Computed values

Calculations on AgCuSn [I4mm] with HSE yield a computed VBM–CBM gap of 0.00 eV.

With SevenNet-l3i5 (machine-learned potential), we obtain for HfCr2SiC4 [P3m1] (remark: without LO-TO splitting) an ω_max(Γ) of 796 cm^-1.

Calculations on MgCdZnS3 [P3m1] with MVS yield an electron band mass of 0.24 mₑ.

With HSEsol, we obtain for Zr5NbC2N4 [Amm2] a computed VBM–CBM gap of 0.00 eV.